First-principles data

When LiAcS2 (space group #19) is calculated with r2SCAN, the formation energy from the elements is -2.06 eV/atom.
When Nb2Ru3Si2 (space group R3m) is calculated with r2SCAN, the density ρ is 8.44 g/cc and the crystal binding energy relative to isolated atoms is 6.47 eV/atom.
We ran an independent-particle absorption spectrum (r2SCAN+D4, shifted to HSE06's gap) on (C4H6O2)(Br2) (space group P-1) (gap: HSE06, wavelength: 589, thickness: 500) and found that its computed absorption onset relative to the band gap is 0.05 eV, its polarization-dependent absorption edge shift is 0.86 eV, its α at λ = 589 nm is 0.00 per μm, its photovoltaic efficiency limit for an absorber thickness of 500 nm is 1.7 %, its real refractive index (589 nm) is 1.95 and its 589 nm birefringence is 0.856.
When Li2TiVO4 (space group #10) is calculated with r2SCAN+U, the density ρ is 4.04 g/cc, the formation energy with respect to competing phases is 42 meV atom⁻¹ and the electronic density of states at the Fermi level N(EF) is 0.13 per eV per atom.
When dirubidium manganese tetrachloride (space group #139) is calculated with r2SCAN, the computed band gap is 3.64 eV.
When ErO(OH) (space group P21/m) is calculated with r2SCAN, the average volume per atom is 10.6 Å³/atom.
When BaPbTi2O6 (space group #25) is calculated with r2SCAN, the magnetization M is 0.00 μB per atom.
We ran r2SCAN on Na3TcO5 (space group R-3m) and found that its density ρ is 2.78 g/cc and its crystal binding energy relative to isolated atoms is 4.26 eV/atom.